According to r²SCAN, tetragonal Cu₂Pt₅Y₃(210) surface (space group P4/mbm) has a surface energy of 1.54 J/m2.

According to r²SCAN, monoclinic PtTe₄Th₄ (space group C2/m) has a magnetic moment of 0.00 μB/atom.

At the r²SCAN level, tetragonal Ir₂Si₂Th(112) surface (space group P4/nmm) shows a work function of 4.06 eV.

According to r²SCAN, hexagonal Ni₃Sn (space group P6₃/mmc) has a spin polarisation of the current, negative for the minority spin of 0.00 %, a lowest plasma frequency of any direction of 3.37 eV, a highest plasma frequency of any direction of 5.25 eV, a resistivity times mean free path of 12.8 10⁻¹⁶ Ω m², a resistivity times mean free path, along the best axis of 7.6 10⁻¹⁶ Ω m² and a resistivity times mean free path, along the worst axis of 19.4 10⁻¹⁶ Ω m².

At the r2SCAN+rVV10 level, neutral V(Cd) in tetragonal BeCd₃S₄ (space group I4̄2m) shows a change of the net moment by a vacancy of 0.00 μB.

According to r²SCAN, tetragonal AlCuZr₄(112) surface (space group I422) has a work function of 3.76 eV.

According to r2SCAN+rVV10, triclinic CsGeS₅Ta(011) surface (space group P1̄) has an ionization potential of 5.54 eV.

At the r²SCAN level, yavapaiite-type BaGeO₈P₂ shows an elongation of the equilibrium shape of 1.07, a flatness of the equilibrium shape of 1.27, a share of the equilibrium shape on its main form of face of 56 %, a mean surface energy of the equilibrium shape of 0.77 J/m², a formation energy of a 5 nm particle of -2.476 eV per atom and a sphericity of the equilibrium shape of 0.877.

At the r²SCAN level, Rb2ZnSnSe4 (space group I-4) shows a volume of 32.2 Å³/atom.

According to r²SCAN, geikielite (MgO₃Ti) (space group R3̄) has a depth of the self-trapped electron's level of 1.65 eV and an electron self-trapping energy of 0.68 eV.

According to r²SCAN, K3SnSe3 (space group P21/c) has a bulk modulus of 18 GPa.

According to the Bethe-Salpeter equation (on r2SCAN's bands, from HSE06's gap), triclinic Bi₂Br₇Cs (space group P1̄) (gap: HSE06) has a photon energy of the first bright exciton (counted from HSE06's gap) of 3.12 eV.

According to r²SCAN, an isolated Mg solute atom in monoclinic Hf₅N₅Sc (space group C2/m) has a heat of solution of Mg on Sc's site of 0.74 eV, a heat of solution of Mg on Sc's site at saturation of 0.74 eV and a change of volume by one atom of Mg on Sc's site of -1.6 Å³.

At the r²SCAN level, rhombohedral NSc₃Zn (space group R3̄c) shows a magnetic moment of 0.00 μB/atom.

According to r2SCAN+rVV10, neutral V(S) in orthorhombic AgCd₂GaS₄ (space group Pmn2₁) has a change of the net moment by a vacancy of 0.00 μB.

According to r2SCAN+rVV10, monoclinic GeCN₃H₆I₃ (space group P2₁/c) has a formation energy of -0.36 eV/atom.

According to a search for hops corrected in HSE06 (with a learned potential, which alone relaxed some or all structures), rhombohedral B₂MnO₆Sn (space group R3̄) (ion: H, by: interstitial, directions: 3) has a migration barrier for interstitial H in all three directions, by HSE06 of 0.951 eV.

At the r2SCAN+rVV10 level, orthorhombic AuMgZn (space group Pnma) shows a magnetic moment of 0.00 μB/atom.

According to an optimally tuned hybrid (PBE-based, with a spin-orbit correction), ZnMoO4 (space group P-1) has a calculated excess of the least direct gap over the band gap, by the optimally tuned hybrid of 0.06 eV.

At the the study of a defect (r2SCAN+rVV10, against HSE06's band edges) level, Alᵢ in rhombohedral As₂SeTe₂ (space group R3̄m) shows a defect's formation energy in mid-gap, under the growth that favours it of 1.59 eV and an interstitial's formation energy in mid-gap, from its element of -0.54 eV.

At the DFT-LDA level, monoclinic Ge₂Lu₂O₇ (space group C2/m) shows a density of 6.99 g/cm³ and an energy above competing phases of 86 meV/atom.

According to r²SCAN, tetragonal LiRhSn₄ (space group I4/mcm) has a shear modulus of 48 GPa and a Young's modulus of 118 GPa.

At the r2SCAN+U ΔSCF, scaled to measurement level, Sr2Al2SiO7 (space group Cmm2) shows an estimated energy of Ce³⁺'s lowest 4f-5d absorption of 3.69 eV.

According to r²SCAN, tetragonal MgPt₅Sc₄ (space group P4/mmm) has a formation energy of -1.24 eV/atom.

At the r2SCAN+rVV10 level, tetragonal BaSbTl₂(102) surface (space group P4mm) shows a surface energy of 0.57 J/m2.

When CdSe (F-43m) is measured, the density is 5.66 g/cm³ (zinc blende). When CdSe (P63mc) is measured, the cohesive energy is 108.8 kcal/mol (atomization energy per formula unit). According to r²SCAN, sphalerite-type CdSe has a density of 5.51 g/cm³, an energy above competing phases of -415 meV/atom and a cohesive energy of 2.56 eV/atom.

According to r²SCAN, Y2MgIr2 (space group P4/mbm) has a surface energy of the lowest termination of the easiest face of 0.96 J/m².

At the BEEF-vdW level, tetragonal Al₃Os₂ (space group I4/mmm) (compare: mixture) shows a formation energy in BEEF-vdW of -0.492 eV per atom, a spread of the formation energy over BEEF-vdW's ensemble of 0.090 eV per atom, a spread of the energy above the mixture of its competing phases of 23 meV per atom and a share of the ensemble in which it lies below the mixture of its competing phases of 27 %.

According to r²SCAN, hexagonal Ge₂MnNi₃(0001) surface (space group P6₃/mmc) has a surface energy of 1.29 J/m2.

According to r²SCAN, orthorhombic GaMn₂Pt₅(201) surface (space group Pbam) has a surface energy of 1.62 J/m2.

According to r²SCAN, Li2IrO3 (space group C2/c) (no spin) has a formation energy of -1.55 eV/atom.

According to r²SCAN, monoclinic Co₂La₄Sn₅ (space group C2/m) has a shear modulus of 36 GPa and a Young's modulus of 91 GPa.